First-principles data

crystal  space group  case  functional  result
ordered Ge0.25Si0.75O2  C2/m, #12  +0.5% biaxial strain in the (001) plane  PBEsol  a-axis lattice constant 8.535 Å; b 5.495 Å; lattice parameter c 4.238 Å; volumetric mass density 4.760 g/cm³; mean nearest-neighbour (NN) spacing 1.783 Å; shortest bond length from O to its first coordination sphere 1.767 Å
Na4RuPtSb4  C2/m, #12  -  r2SCAN  a-axis lattice constant 14.19 Å; b 6.243 Å; lattice parameter c 5.717 Å; volumetric mass density 5.747 g/cm³; mean nearest-neighbour (NN) spacing 2.835 Å; conventional unit-cell parameter β 93.23 deg
AgCuS2  P2_1/c, #14  -  PBE  a-axis lattice constant 5.574 Å; b 4.769 Å; lattice parameter c 6.108 Å; volumetric mass density 4.922 g/cm³; mean nearest-neighbour (NN) spacing 2.325 Å; conventional unit-cell parameter β 101.8 deg
Sc2In3Al2N7  R3m, #160  +1% uniaxial strain along [0001]  r2SCAN  a-axis lattice constant 3.149 Å; lattice parameter c 54.52 Å; volumetric mass density 6.238 g/cm³; mean nearest-neighbour (NN) spacing 2.201 Å; shortest bond length from Al to its first coordination sphere 2.128 Å; longest Al–X distance (X = first-shell neighbor) 2.143 Å
PtSiCSn  P3m1  at 12 GPa  PBE  a-axis lattice constant 3.184 Å; lattice parameter c 13.90 Å; volumetric mass density 9.631 g/cm³; mean nearest-neighbour (NN) spacing 2.102 Å; shortest bond length from Sn to its first coordination sphere 2.070 Å; longest Sn–X distance (X = first-shell neighbor) 2.720 Å
Co3NiSi8  Pmmm, #47  +1.5% uniaxial strain along [100]  PBE  a-axis lattice constant 3.850 Å; b 5.319 Å; lattice parameter c 7.598 Å; volumetric mass density 4.911 g/cm³; mean nearest-neighbour (NN) spacing 2.313 Å; shortest bond length from Ni to its first coordination sphere 2.342 Å
MoZrSe4  P-6m2, #187  -2% biaxial strain in the (0001) plane  rev-vdW-DF2  a-axis lattice constant 3.420 Å; lattice parameter c 13.05 Å; volumetric mass density 6.320 g/cm³; mean nearest-neighbour (NN) spacing 2.609 Å; shortest bond length from Se to its first coordination sphere 2.565 Å; longest Se–X distance (X = first-shell neighbor) 2.653 Å
Pt3Zn3Sb2  Pmm2, #25  -  PBEsol  a-axis lattice constant 4.843 Å; b 6.164 Å; lattice parameter c 4.539 Å; volumetric mass density 12.56 g/cm³; mean nearest-neighbour (NN) spacing 2.627 Å